Computed values

KSnFI2 (space group No. 11), (001)-plane biaxial strain: -3%
functional: rVV10
elastic strain energy: 5.392 meV/atom
mean in-plane stress σ∥ (positive = tensile): -0.967 GPa

Cd5SnS5Te (space group No. 156), fixed Pb5SnS5Te cell
functional: HSE06 hybrid DFT
remark: without LO-TO splitting
top zone-centre optical mode: 292 cm-1

Cs2RbTlPd2S4 (space group No. 8)
functional: r2SCAN meta-GGA
static εr: 13

BeCd2Se3 (space group No. 9)
functional: DFT (PBEsol)
ΔEf: -0.6 eV/atom

MgZn2SeTeS (space group No. 8)
functional: DFT (PBEsol)
lowest optical phonon frequency at Γ (imaginary shown as negative): 39.32 cm-1

SnPAsO6 (space group No. 149), fixed SnVAsO6 cell
functional: HSE06 hybrid DFT
remark: doubtful
calculated minimum direct band gap: 1.708 eV

Nb4Rh4Sn3Sb (space group No. 215), biaxially strained by +1% in the (111) plane, cell otherwise fixed
functional: r2SCAN meta-GGA
lowest optical phonon frequency at Γ (imaginary shown as negative): 68.86 cm-1

AgMgBi (space group No. 12)
functional: HSE06 hybrid DFT
N(E) within ~0.2 eV of EF: 0.053 states/eV per atom